Compound  Symmetry  System  Theory  Remark  Result
hexagonal LaPtBi (lanthanum platinum bismuthide)  P6<sub>3</sub>mc  (11-20) facet, 7.1 Å thin film  hybrid DFT (HSE06)  doubtful: it includes the strain energy of another functional's geometry  surface energy σ 0.96 J/m²
tetragonal platinum zinc silicide (Pt<sub>7</sub>ZnSi<sub>2</sub>)  I4/mmm  neutral point defect Si<sub>i</sub>, 30-atom supercell, elemental reference states  MACE-MPA-0 (machine-learned potential)  -  formation energy E<sub>f</sub> 0.48 eV
tetragonal cesium ytterbium chloride (Cs<sub>2</sub>YbCl<sub>4</sub>)  I4/mmm  -  DFT (r2SCAN)  -  single-crystal elastic constant C44 5.24 GPa; VRH Poisson's ratio 0.300; polycrystalline longitudinal sound velocity 3.005 km s⁻¹; aggregate shear-wave velocity V<sub>S</sub> 1.606 km s⁻¹; elastic-constant Debye temperature T<sub>D</sub> 163.6 K
hexagonal Fe<sub>3</sub>Sn  -  point defect Zn<sub>Fe</sub>, 1/18 substitution  DFT (PBEsol)  -  mean density of states in a window of roughly ±0.4 eV centred on E<sub>F</sub> 0.793 states/eV per atom; spin polarization near E<sub>F</sub> -27.18 %; net magnetic moment of the simulation cell (spin only) 37.29 Bohr magnetons; largest on-site spin moment 2.314 Bohr magnetons
cubic Hf-Rh-Cu-Zn compound HfRhCuZn  F-43m  point defect Nb<sub>Hf</sub>, 1/8 substitution  DFT (r2SCAN)  -  mean density of states in a window of roughly ±0.4 eV centred on E<sub>F</sub> 0.610 states/eV per atom
rhombohedral Hf<sub>2</sub>PSe (11-20)  R3m  5.4 Å thin film  hybrid DFT (HSE06)  doubtful: it includes the strain energy of another functional's geometry  surface energy σ 1.22 J/m²
orthorhombic Ti<sub>3</sub>VSi<sub>2</sub>Ge<sub>2</sub>  Pmmm  neutral point defect Vac<sub>Si</sub>, simulation box of 32 atoms  hybrid DFT (HSE06)  -  mean density of states in a window of roughly ±0.4 eV centred on E<sub>F</sub> 0.455 states/eV per atom
HfSnGe2O8  C2/m  neutral O vacancy (next to 2 Ge and 1 Sn), 36-atom cell, from the pure elements  DFT (r2SCAN)  -  formation energy E<sub>f</sub> 4.17 eV
V-Mo compound VMo<sub>2</sub>  -  thin film exposing the (010) face, slab thickness ca. 11 Å, Miller indices {110} in the underlying cubic lattice, Cr substitution at the outermost V positions  DFT (PBEsol)  -  vacuum work function 4.61 eV
trigonal titanium indium sulfide (Ti<sub>3</sub>InS<sub>6</sub>)  P-3m1  -  HSEsol  -  mean density of states in a window of roughly ±0.4 eV centred on E<sub>F</sub> 0.286 states/eV per atom
orthorhombic SrGa<sub>2</sub>S<sub>2</sub>Se<sub>2</sub>  Cccm  neutral point defect S<sub>Se</sub>, simulation box of 42 atoms  rev-vdW-DF2  -  calculated width of the largest electronic gap close to E<sub>F</sub> 2.168 eV; calculated electronic gap between occupied and empty levels 2.168 eV
hexagonal tungsten molybdenum selenide (WMo<sub>3</sub>Se<sub>8</sub>)  P-6m2  point defect P<sub>Se</sub> (site 3 of 4), 3.12% P-doped  r2SCAN+D3(BJ)  -  a 3.303 Å; length of lattice vector c 25.84 Å; mean dopant–neighbour distance over the 3 closest atoms 2.399 Å; change in average atomic volume -0.646 %
trigonal Ti<sub>4</sub>CP<sub>2</sub>N (11-20)  P-3m1  7.8 Å thin film  DFT (r2SCAN)  -  vacuum work function 4.11 eV
hexagonal scandium indium gallium nitride (Sc<sub>4</sub>InGaN<sub>2</sub>)  P-6m2  -  BEEF-vdW  -  mean density of states in a window of roughly ±0.4 eV centred on E<sub>F</sub> 0.524 states/eV per atom
As<sub>2</sub>O<sub>3</sub> (diarsenic trioxide)  -  neutral point defect V<sub>O</sub> (site 1 of 3) in a sheet, O-rich environment, 20 atoms per supercell  hybrid DFT (HSE06)  -  formation energy E<sub>f</sub> 2.97 eV
cinnabar-type cadmium(II) telluride  -  vanadium incorporated on the cadmium sublattice, 1/12 substitution  mTASK  -  net magnetic moment of the simulation cell (spin only) 3 Bohr magnetons; largest on-site spin moment 2.872 Bohr magnetons